Computed values

The point defect As_{Se} (next to 3 W) in orthorhombic TaW₃S₄Se₄ in No. 25 (1 out of 8) was studied in rev-vdW-DF2, where its substitutional energy equals 1.5 eV.

Within HSE06, the point defect Se_{O} (next to 1 Mg and 3 Ti) in pseudobrookite-type magnesium dititanate (1 out of 30) is found to have a substitutional energy of 6.1 eV.

Rh substituting for Zr in rock-salt ZrC in Fm-3m (1 in 16) was studied in HSE06, where its substitutional energy equals 4.6 eV.

The point defect Te_{S} in orthorhombic AgHgSBr in No. 51 (1 out of 8) was studied in LDA (remark: doubtful: it includes the strain energy of another functional's geometry), where its substitutional energy equals 0.4 eV.

The point defect Si_{Al} (13-fold site) in cubic Ti₆Pt₇Al₁₆ in No. 225 (1 out of 16) was studied in PBEsol, where its substitutional energy equals 1.0 eV.

The point defect Ag_{Rh} in cubic IrRhZnAl in No. 216 (1 out of 8) was studied in r²SCAN+rVV10 (remark: doubtful), where its substitutional energy equals 1.4 eV.

The point defect I_{Te} (site 2 of 4) in orthorhombic CdHg₂Te₃ in No. 25 (1 out of 12) was studied in r2SCAN (remark: doubtful), where its substitutional energy equals 0.1 eV.

Within r2SCAN, the point defect As_{Si} (3-fold site) in monoclinic Hf₃Cu₄Si₄ in No. 12 (1 out of 12) is found to have a substitutional energy of 0.4 eV.

Within HSE06, the point defect Cl_{S} (1-fold site) in orthorhombic PbN₂S₂ in No. 19 (1 out of 16) (remark: doubtful: it includes the strain energy of another functional's geometry) is found to have a substitutional energy of 1.3 eV.

Within mBEEF, the point defect Ag_{Ca} in kutnahorite (CaMnC₂O₆) (1 out of 4) (remark: doubtful: it includes the strain energy of another functional's geometry) is found to have a substitutional energy of 7.2 eV.

Within SCAN+rVV10, the point defect As_{Si} in tetragonal Ir₃NiSi₂ in No. 115 (1 out of 8) (remark: doubtful: it includes the strain energy of another functional's geometry) is found to have a substitutional energy of 1.2 eV.

The point defect P_{Pt} in trigonal platinum ditelluride in No. 164 (1 out of 9) was studied in PBEsol (remark: doubtful), where its substitutional energy equals 1.4 eV.